Calculated properties

1. gas-phase reaction [La(tBu)3]2 → 2 La(tBu)3: a collision-limit estimate on ωB97M(2)//PBE0-D3(BJ) (remark: not checked against measurements) log10 of the upper limit to the high-pressure-limit rate constant (s⁻¹) at 200 °C 1.0, log10 of the upper limit to the high-pressure-limit rate constant (s⁻¹) at 300 °C 4.7, log10 of the upper limit to the high-pressure-limit rate constant (s⁻¹) at 400 °C 7.3
2. gas-phase reaction Sn(NH2)(NMe2)3 → Sn(NMe2)3 + NH2: a collision-limit estimate on r²SCAN-D4//PBE0-D3(BJ) (remark: not checked against measurements) log10 of the upper limit to the high-pressure-limit rate constant (s⁻¹) at 200 °C -8.8, log10 of the upper limit to the high-pressure-limit rate constant (s⁻¹) at 300 °C -4.1, log10 of the upper limit to the high-pressure-limit rate constant (s⁻¹) at 400 °C -0.8